First-principles data

compound & space group & case & method & remark & result \\
\hline
AgIn$_4$ & I4/m, tetragonal & - & DFT-HSE06 & - & density of states within about 0.2 eV of the Fermi level 0.406 states/eV per atom \\
FeCoSn$_4$ & I422, tetragonal & (100) slab, t$_{film}$ = 12.6 Å & DFT-PBEsol & - & density of states within about 0.2 eV of the Fermi level 0.916 states/eV per atom; spin polarisation near the Fermi level -43.35 %; largest spin moment on one atom 1.761 μB \\
V$_2$AlC & - & slab cut parallel to the (11$\bar{2}$0) plane, approximately 7 Å thick, indexed in the unit cell of the ordered structure & DFT-HSE06 & - & density of states within about 0.2 eV of the Fermi level 0.347 states/eV per atom \\
Sr2In3Bi2 & C2/m & (100) surface, 16.8 Å film & DFT-PBEsol & - & density of states within about 0.2 eV of the Fermi level 0.464 states/eV per atom \\
Ba2LaAg6 & - & (10-10) film, about 7 Å thick ({11-20} on the underlying hexagonal axes), with Au for the outermost Ag & HISS & doubtful & density of states within about 0.2 eV of the Fermi level 0.559 states/eV per atom \\
Nb2Rh3Zn & P4/mmm & (110) surface, 8.1 Å film & v2-sregTM & - & density of states within about 0.2 eV of the Fermi level 0.883 states/eV per atom \\
Nb$_5$Pd$_4$Au & P4/mmm, tetragonal & (101) slab, t$_{film}$ = 11.1 Å & DFT-r2SCAN & - & density of states within about 0.2 eV of the Fermi level 0.901 states/eV per atom \\
CaMgPt$_2$Al$_2$ & P$\bar{3}$m1, trigonal & (10$\bar{1}$0) slab, t$_{film}$ = 3.8 Å & DFT-PBEsol & - & density of states within about 0.2 eV of the Fermi level 0.482 states/eV per atom \\
Ru$_4$Ir$_4$Co & I4/mmm, tetragonal & (100) slab, t$_{film}$ = 8.0 Å & DFT-PBEsol & - & density of states within about 0.2 eV of the Fermi level 1.364 states/eV per atom; spin polarisation near the Fermi level -7.45 %; largest spin moment on one atom 0.987 μB \\
NiTi martensite & - & (001) slab, t$_{film}$ = 4.6 Å & rMS-RPBEl & - & density of states within about 0.2 eV of the Fermi level 0.744 states/eV per atom \\
HfAuAg & P4/nmm, tetragonal & - & rev-vdW-DF2 & - & density of states within about 0.2 eV of the Fermi level 0.459 states/eV per atom \\
NiGe & P4/nmm, tetragonal & (001) slab, t$_{film}$ = 19.2 Å & HSEsol+SOC & doubtful & density of states within about 0.2 eV of the Fermi level 0.402 states/eV per atom \\
LaZnSi & I$\bar{4}$m2, tetragonal & (100) slab, t$_{film}$ = 8.5 Å & DFT-r2SCAN & - & density of states within about 0.2 eV of the Fermi level 0.602 states/eV per atom \\
Mg6Pt5Ag & - & (001) film, about 14 Å thick ({101} on the underlying tetragonal axes) & HISS & - & density of states within about 0.2 eV of the Fermi level 0.222 states/eV per atom \\
CaPd$_2$InGa & - & slab cut parallel to the (100) plane, approximately 9 Å thick, indexed in the unit cell of the ordered structure & DFT-HSE06 & - & density of states within about 0.2 eV of the Fermi level 0.404 states/eV per atom \\
Mg$_5$Rh$_6$Bi & Cmmm, orthorhombic & (010) slab, t$_{film}$ = 13.2 Å & r2SCAN+SOC & - & density of states within about 0.2 eV of the Fermi level 0.423 states/eV per atom \\
Zr3Au & P4/mmm & (110) surface, 9.0 Å film & r2SCAN+SOC & - & density of states within about 0.2 eV of the Fermi level 1.251 states/eV per atom \\
La$_2$Ir$_2$Cu & Immm, orthorhombic & - & BEEF-vdW & - & density of states within about 0.2 eV of the Fermi level 0.611 states/eV per atom \\
K$_2$TcCl$_6$ & - & slab cut parallel to the (111) plane, thickness ≈ 11 Å, Cs substituted for the outermost K & DFT-PBEsol & - & density of states within about 0.2 eV of the Fermi level 1.292 states/eV per atom \\
Zr$_4$TiIn$_5$ & P4/mmm, tetragonal & (110) slab, t$_{film}$ = 6.5 Å & DFT-HSE06 & - & density of states within about 0.2 eV of the Fermi level 0.837 states/eV per atom \\
Ti$_4$TaRu & C2/m, monoclinic & (110) slab, t$_{film}$ = 11.6 Å & DFT-HSE06 & - & density of states within about 0.2 eV of the Fermi level 0.666 states/eV per atom \\
Pt$_3$Ni & Pmmm, orthorhombic & - & DFT-HSE06 & - & density of states within about 0.2 eV of the Fermi level 0.543 states/eV per atom; spin polarisation near the Fermi level -40.45 %; largest spin moment on one atom 1.332 μB \\
Zr$_2$TaSe$_5$Te & Cm, monoclinic & nanosheet, 1 ML & optPBE-vdW & - & density of states within about 0.2 eV of the Fermi level 0.410 states/eV per atom \\
Ti$_2$FeIr & Fm$\bar{3}$m, cubic & (110) slab, t$_{film}$ = 6.4 Å & DFT-r2SCAN & doubtful & density of states within about 0.2 eV of the Fermi level 0.861 states/eV per atom; spin polarisation near the Fermi level -23.76 %; largest spin moment on one atom 2.523 μB \\